DFT results

Compound  System  Method  Remark  ¹⁷O quadrupole coupling constant (C_Q) [MHz]  Electric field gradient asymmetry parameter
amorphous InGaZnO4  O atom (bonded to 2 Ga and 2 Zn; 2.81 Å from the defect) at an O vacancy holding one H (charge -1; as H on metal; the missing O was bonded to 2 Ga and 1 Zn; nearest metals Ga at 1.9 Å, Zn at 2.1 Å, Ga at 2.7 Å, Ga at 3.1 Å and Zn at 3.4 Å)  r2SCAN  such values missed their lab check; a learned potential made the glass; it may ionize in a larger cell; metals trap two of the electrons, and in HSE06 such forms are almost never as stable as charge +1  3.00  0.48